DFT results

NaInGe2O6 (C2/c), neutral Ge vacancy, 40-atom cell, from the pure elements by GGA-PBEsol → formation enthalpy 8.74 eV
orthorhombic MoScB2 (#38) by HSE → mean density of states in a window of roughly ±0.2 eV centred on E_F 0.292 states/eV per atom, Fermi-surface average of v_F 5.559 10⁵ m/s
(010)-oriented monoclinic CrAgSrTe3 surface (#11), 8.4 Å thick by HSE → max. atomic spin moment m_s 3.558 μB
(100)-oriented tetragonal SnZn2GeAs4 surface (#82), 5.7 Å thick by r²SCAN+D3(BJ) → E_surf 0.96 J m⁻²